| formula | space group | functional | E$_{form}$ [eV atom⁻¹] | experiment |
|---|---|---|---|---|
| ScZrS$_{3}$ | P-6c2, No. 188 | SevenNet-0 (machine-learned potential) | -1.68 | - |
| Ba$_{2}$SrCa | P4mm, No. 99 | PET-OMat-S (machine-learned potential) | 0.02 | - |
| boron monophosphide (BP) | P4$_{2}$/mnm, No. 136 | PET-MAD-S 1.6 (machine-learned potential) | -0.35 | BP (cubic, F-43m): formation enthalpy -29 kcal/mol (295 K, from violet phosphorus) |
| BaSr$_{5}$S$_{3}$I$_{6}$ | Cm, No. 8 | r²SCAN+D3(BJ) | -2.31 | - |